compound & space group & system & functional & remark & result \\
\hline
CoAl & - & thin (001)-oriented layer, film thickness ~12 Å, plane indexed on the ordered lattice, Ag replacing the outermost Al atoms & r2SCAN & doubtful & WF 4.48 eV \\
HfSiO4 & I-4m2 & (100) surface, 3.7 Å film & PBE & - & surface energy σ 0.67 J m⁻² \\
InGaNAs (11$\bar{2}$0) & P3m1 & d$_{slab}$ = 7.5 Å & PBEsol & - & surface energy σ 0.54 J m⁻² \\
ordered Si$_{1.5}$Ge$_{1.5}$N$_{4}$ & C2 & - & HSE06@PBE & - & theoretical band gap 4.22 eV \\
Pt2Pd2GeSi3 & Pm & Ga substituting for Si (site 2 of 3), 8.33% Ga & r2SCAN & - & DOS within ~0.4 eV of E$_{F}$ 0.244 states/eV per atom \\
SnPtS$_{2}$Se$_{2}$ & P3m1 & neutral Sn on the S site (site 1 of 2), 24-atom host supercell & optB88-vdW & doubtful & total magnetization of the cell 0.450 μ_B; maximum local spin moment 0.053 μ_B \\
TaNb$_{2}$C$_{3}$ & P$\bar{3}$m1 & neutral C vacancy (next to 3 Nb and 3 Ta), 24-atom host supercell & PBE & - & mean outward NN displacement Δr around the defect 0.037 Å; largest displacement of a host atom 0.043 Å \\
VWN$_{2}$ & Imm2 & - & MACE-MPA-0 (machine-learned potential) & - & V/N 9.4 A^3/atom \\
AgAu$_{11}$In$_{2}$Sn$_{2}$ & I4/mmm & - & PBEsol & - & V/N 18.2 A^3/atom \\
Ni2TlS2 & I4/mmm & - & LDA & - & DOS within ~0.2 eV of E$_{F}$ 0.861 states/eV per atom \\
LaPt$_{2}$Si$_{2}$ & I4/mmm & neutral C in an interstitial position, 25-atom supercell, elemental reference states & BLYP & doubtful: it includes the strain energy of another functional's geometry & formation energy E$_{f}$ 1.07 eV \\
ordered CaW$_{0.5}$Mo$_{0.5}$O$_{4}$ & C2 & - & PBE & - & theoretical largest gap near E$_{F}$ 3.262 eV; theoretical energy gap between occupied and unoccupied states 3.262 eV \\